{"compound": "ordered Hf0.25Zr0.75O2", "space_group": "P-4m2, tetragonal", "method": "r2SCAN+D3(BJ)", "computed widest DOS gap near the Fermi level EF [eV]": 4.701, "computed energy separation between the highest filled and lowest empty states [eV]": 4.701}
{"compound": "PbSeO3", "system": "sheet", "method": "r2SCAN", "formation energy per atom [eV per atom]": -1.01}
{"compound": "wurtzite CdS (11-20) surface", "system": "8.3-Å-thick slab", "method": "r2SCAN", "computed minimum direct energy gap [eV]": 2.342, "measured": "bulk CdS (greenockite, P63mc): band gap 2.4 eV"}
{"compound": "TaCo2", "space_group": "Fd-3m", "system": "Fe substituting for Co, 1 in 16", "method": "PBEsol", "remark": "doubtful", "total magnetic moment per cell [μB]": 5.872}